Computed values

1. aqueous cleavage of the Si-B bond of SiH2(OH)-BH3⁻ (a cluster model of boron-doped silicon) by HF2⁻ with NH4⁺, with 3 extra waters treated explicitly, 1 mol L⁻¹ preassembled etchant, direct pathway involving no adduct: B3LYP-D4/C-PCM (remark: this method missed its lab check) Gibbs energy rise at 25 °C (between the two points that set ωB97M-V's barrier) 77.9 kJ/mol
2. the aqueous cleavage of the Si-O bond of Si((CH2)3NH2)(OH)2-OSiH3 (a cluster model of a low-k film or a silane's monolayer) by H3PO4, 3 further explicit waters, etchant at 1 mol/L, associative path: B3LYP-D4/C-PCM (remark: this method missed its lab check) Gibbs energy rise at 25 °C (between the two points that set ωB97M-V's barrier) 65.2 kJ/mol